DFT results

## CsKGa₂Br₈ in R-3, No. 148
r²SCAN+rVV10 shifted to the HSE06 gap results
refractive index perpendicular to the c axis at 589 nm: 1.80
refractive index along the c axis at 589 nm: 1.79

## Rb₂GeOSeS in C2/m, No. 12
r²SCAN+rVV10 results
Rb 4p electron count per atom (filled states): 6.0
centroid of the occupied Rb 4p PDOS (E_VBM = 0): -9.97 eV
Ge 4s electron count per atom (filled states): 0.9
centroid of the occupied Ge 4s PDOS (E_VBM = 0): -8.52 eV
Ge 4p electron count per atom (filled states): 1.6
centroid of the occupied Ge 4p PDOS (E_VBM = 0): -4.62 eV

## BaCo(SeO3)2 in Pnma
r²SCAN+U results
largest spin magnetic moment in an atom-centered sphere: 2.62 μB
energy by which the best altermagnetic configuration is favored over the best non-altermagnetic one: -2.7 meV per magnetic atom

## MnScN₂ in C2/m, No. 12
r²SCAN results
energy above hull (E_hull): 82 meV/atom
atomisation energy per atom: 5.51 eV/atom
D_calc: 5.13 g/cm3

## Li₂BaGeTe₄ in I-42m, No. 121
r²SCAN+rVV10 results
electron effective mass m_n* (density of states): 0.31 m_0
N_c at room temperature: 4.4e+18 per cm³
energy separation to the next conduction band: 2.75 eV
hole mass: 0.57 m_0
hole DOS mass m_dh: 0.58 m_0
effective DOS N_v (T = 300 K): 1.1e+19 per cm³

## ordered Sc₃Se₀.₅S₁.₅ in P2₁/m, No. 11
r²SCAN results
second-order elastic constant C44: 52.1 GPa
second-order elastic constant C55: 28.0 GPa
second-order elastic constant C66: 57.9 GPa
second-order elastic constant C15: 5.1 GPa
second-order elastic constant C25: 5.4 GPa
second-order elastic constant C35: 8.3 GPa

## Y₃CuGa₃Sn₂ in P-62m, No. 189
r²SCAN results
second-order elastic constant C11: 109 GPa
second-order elastic constant C12: 55.0 GPa
second-order elastic constant C13: 48.3 GPa
second-order elastic constant C33: 144 GPa
second-order elastic constant C44: 51.9 GPa

## La₂PdZrS₅ in Cmc2₁, No. 36
r²SCAN results
S 3p electron count per atom (filled states): 4.6
normalized first moment of the occupied S 3p projected density of states about E_F: -3.86 eV

## La2Pd2Al in P4/mbm
r²SCAN results
interband part of Im ε(ω) at a photon energy of 3 eV: 10
interband part of Im ε(ω) at a photon energy of 5 eV: 6.9

## Ba₂PdAu₇ in P-4m2, No. 115
r²SCAN results
Bader volume averaged over Ba sites: 25.1 Å3
Bader volume averaged over Pd sites: 20.5 Å3
Bader volume averaged over Au sites: 23.6 Å3

## FeCo in P-3m1, No. 164
r²SCAN results
Fe 3d contribution to N(E_F) in states per eV per Fe atom: 0.31
Co 3d contribution to N(E_F) in states per eV per Co atom: 0.35

## SrCdAsF in P4/nmm
r²SCAN results
Bader volume averaged over Sr sites: 18.2 Å3
Bader volume averaged over Cd sites: 20.0 Å3
Bader volume averaged over As sites: 31.9 Å3
Bader volume averaged over F sites: 14.6 Å3